First-principles data

HSE06 on r2SCAN geometries run on amorphous In-Ga-Zn oxide (In:Ga:Zn = 1:3:6), Zn atom (bonded to 4 O; 3.66 Å from the defect) at an O vacancy holding one H (charge -1; as H on metal; the missing O was bonded to 1 Ga and 3 Zn; nearest metals Zn at 1.5 Å, Ga at 1.7 Å, Zn at 2.0 Å, Zn at 2.3 Å and Ga at 3.4 Å) (remark: such values missed their lab check; a learned potential made the glass; metals trap two of the electrons, and in HSE06 such forms are almost never as stable as charge +1; the sign means little, as η is near 1) finished: quadrupole coupling C_Q of ⁶⁷Zn = 21.4 MHz
HSE06 + one-dimensional multiphonon theory run on diamond cubic Si [Fd-3m], Al on Si's site next to Ga on Si's site, net spin 0 μB at charge 0 and 1 μB at charge -1 (remark: from an extrapolated curve; such values missed their lab check badly, and real capture can be far faster) finished: direct multiphonon capture cross-section at 300 K (electron capture at charge 0) = 8.6e-17 cm², direct multiphonon capture cross-section at 150 K (electron capture at charge 0) = 3.1e-17 cm², direct multiphonon capture cross-section at 450 K (electron capture at charge 0) = 1.2e-16 cm², direct multiphonon capture coefficient at 300 K (electron capture at charge 0) = 1.8e-09 cm³/s, activation energy of the capture cross-section near 300 K (electron capture at charge 0) = 0.03 eV